Simulation summary

## low-density a-InGaZnO$_4$ (ρ = 4.75 g/cm³), In atom (bonded to 4 O; to 5 O without the defect; 2.29 Å from the defect) at an O vacancy (charge 0; the missing O was bonded to 2 In and 1 Ga; nearest metals Ga at 1.4 Å, In at 1.7 Å, In at 2.3 Å, Ga at 3.3 Å and Zn at 3.8 Å)
r²SCAN results
remark: such values missed their lab check, which had only other elements; a learned potential made the glass
quadrupole coupling C_Q of ¹¹⁵In: -335 MHz
field-gradient asymmetry η: 0.76